Calculations on a (010)-oriented surface of monoclinic LaAs2 [P21/c, #14] (film thickness 3.4 Å) with rev-vdW-DF2 (remark: doubtful) yield a work function of 3.59 eV. Calculations on a (10-10)-oriented surface of trigonal Co2Ga2Ge [P-3m1, #164] (film thickness 13.7 Å) with GGA-PBEsol yield a work function of 4.61 eV. With GGA-PBEsol, we obtain for a (110)-oriented surface of tetragonal FeZn2 [I4/mmm, #139] (film thickness 9.1 Å) a work function of 4.39 eV. Calculations on a (11-20)-oriented surface of hexagonal Ti2PBi [P63/mmc, #194] (film thickness 5.4 Å) with r2SCAN+SOC yield a work function of 4.31 eV.